{"compound": "CuMnO₂", "space_group": "#2", "system": "+2% (001) biaxial strain, out-of-plane dimension fixed", "method": "SCAN", "computed bandgap [eV]": 1.04}
{"compound": "In₃TeSeS₂", "space_group": "#2", "system": "P1̄-type order, 80% pairs of dissimilar atoms", "method": "r²SCAN", "DOS within ~0.4 eV of EF [states/eV per atom]": 0.203}
{"compound": "Y3IrAl3SnGe", "space_group": "P-6", "system": "+1.5% uniaxial strain along [11-20], other dimensions held", "method": "r²SCAN", "DOS within ~0.2 eV of EF [states/eV per atom]": 0.254, "energy relative to the unstrained structure [meV atom⁻¹]": 2.083, "longitudinal stress in uniaxial tension (+) or compression (−) [GPa]": 2.142}
{"compound": "Ga3As2Sb", "space_group": "P-3m1", "system": "on the lattice of In3As2Sb", "method": "OFR2", "DOS within ~0.2 eV of EF [states/eV per atom]": 0.510}
{"compound": "FeC₄N₆", "space_group": "#136", "method": "SCAN+rVV10", "electron effective mass [m0]": 5.21}
{"compound": "Mn₄NO", "space_group": "#109", "method": "HSE", "remark": "not the ground state", "DOS within ~0.4 eV of EF [states/eV per atom]": 0.326, "DOS spin polarization near EF [%]": -22.50, "largest atomic spin magnetic moment [Bohr magnetons]": 3.416}
{"compound": "Cr₂TaMoC₄", "space_group": "#25", "system": "under uniaxial strain of -1.5% in the [010] direction", "method": "r²SCAN", "cell volume per atom [Å³/atom]": 9.6}
{"compound": "Ni4In3Sn2Sb", "space_group": "P3m1", "system": "on the lattice of Pd4In3Sn2Sb", "method": "r²SCAN", "DOS within ~0.2 eV of EF [states/eV per atom]": 0.427}